Task: estimate the r2SCAN+rVV10 result for CaZr<sub>2</sub>Ru<sub>2</sub> [I4/mmm, tetragonal].
Answer: formation energy from the elements -0.21 eV/atom

Q: What does HSE06 hybrid DFT give for K<sub>4</sub>CuP<sub>2</sub>S<sub>8</sub> [P-1, triclinic]?
A: The formation energy from the elements is -0.90 eV/atom.